DFT results

Formula  Space group  Case  expt.  Functional  Remark  WF [eV]
ScPd7Ge2  I4/mmm  (100) surface, 4.0 Å film  -  HSE06 hybrid DFT  -  4.35
(11-20) VTaB4 surface  P6/mmm, #191  thickness t = 7.6 Å  -  optB88-vdW  -  5.17
(001) TcUC2 surface  Pnma, #62  thickness t = 16.4 Å  -  PBEsol+SOC  -  4.72
(010) RhAsP surface  P21/c, #14  thickness t = 11.8 Å  -  DFT (PBEsol)  -  4.96
IrN2  P21/c  (001) surface, 6.9 Å film  -  DFT (PBEsol)  doubtful  4.63
ZnMgSr2  -  (110)-oriented film, about 14 Å thick, orientation given in the ordered crystal's axes, with cadmium in place of the outermost zinc  -  DFT (PBEsol)  -  2.83
Mg5In6Al  Immm  (001) surface, 13.6 Å film  -  BEEF-vdW  -  4.09
(0001) ZrHf2Sc2 surface  R-3m, #166  thickness t = 13.0 Å  -  HSE06 hybrid DFT  -  4.38
(001) rock-salt InAs surface  -  thickness t = 11.3 Å  InAs (zincblende, F-43m): work function 4.55 eV  r2SCAN+SOC  -  4.66
(110) Ni3Y2 surface  Cmce, #64  thickness t = 4.4 Å  -  HSE06 hybrid DFT  -  3.10
LaIr2Al3  Cmcm  (110) surface, 6.2 Å film  -  DFT (PBEsol)  -  3.47
ZrAgAl  -  (100) film, about 11 Å thick  -  DFT (PBEsol)  -  3.89
In5Ge  Cmmm  (100) surface, 10.6 Å film  -  HSE03  -  3.85
(100) PdTa8 surface  I4/mmm, #139  thickness t = 4.8 Å  -  HSE06 hybrid DFT  -  3.70
Sn2RhCa  -  (001)-oriented film, approx. thickness 15 Å, Ga instead of the outermost Sn  -  DFT (PBEsol)  -  4.05
FeCoPdNi  P4mm  (110) surface, 5.4 Å film  -  r2SCAN meta-GGA  -  4.62